Computed values

Task: estimate the r2SCAN+rVV10 result for Rb3InI4 (space group Cmmm).
Answer: electron effective mass 0.60 m0

Task: estimate the r2SCAN+rVV10 result for rhombohedral Ba$_8$Pd$_3$As (space group R$\bar{3}$m).
Answer: C$_{11}$ 28.1 GPa, C$_{12}$ 12.9 GPa, C$_{13}$ 8.2 GPa, C$_{33}$ 17.5 GPa, C$_{44}$ 4.0 GPa and C$_{14}$ 1.5 GPa